First-principles data

At the HSE06 ΔSCF on r2SCAN geometries level, an In atom (with a share of the trapped electrons; neighbours O at 2.13, 2.14 and 2.15 Å; nearest metal Zn at 2.65 Å; 4.02 Å from the defect) at interstitial H (charge -1; as a hydroxyl; nearest metals In at 2.5 Å, In at 2.6 Å, In at 2.6 Å, In at 2.8 Å and In at 2.9 Å) in amorphous indium zinc oxide with an atomic In:Zn ratio of 5:1 (remark: not checked against measurements; a learned potential made the glass; it may ionize in a larger cell; metals trap two of the electrons, and in HSE06 such forms are almost never as stable as charge +1; without the cell's charged background, about 0.2 eV higher per unit of positive charge) shows a core-level In 3d binding-energy shift (relative to its element's mean in the defect-free film) of -0.77 eV.